Simulation summary

diffusion of the interstitial C along the coincidence interface of Si-terminated CoSi2(111) with Si-terminated 3C-SiC(111), matched at 9:13 surface cells, rotated by 13.9°, SiC strained by 1.5% and 1.5%
functional: RPBE
remark: the same calculation in r2SCAN missed its lab check; an idealized interface; the defect's lowest form includes an antisite, and might come apart; some host atoms leave their sites in the lowest form
point-defect segregation energy from bulk CoSi<sub>2</sub> (negative if exothermic): -1.95 eV